Simulation summary

crystal; space group; functional; result
LaZr2NbO8; I-4; vdW-DF3-opt2; "calculated widest gap near the Fermi level 3.494 eV; calculated gap between filled and empty levels 3.494 eV"
VIr7; Fm-3m; HSE06; density of states within about 0.4 eV of the Fermi level 0.610 states/eV per atom